{"compound": "thermal ALD of Mo on Mo(110) from MoBr4, then NH3, then H2", "system": "doses: 10 Pa for 2 s then 100 Pa for 10 s then 100 Pa for 10 s, with 5 s purges", "method": "a mean-field microkinetic model on optB88-vdW//rev-vdW-DF2 (worse than guessing on published processes)", "remark": "this model missed its lab check; no growth of Mo, with solid Mo2N favoured; that may be false, as this functional puts deposition too far uphill", "net Mo growth per cycle (400 °C) [atoms/nm²]": 0.024}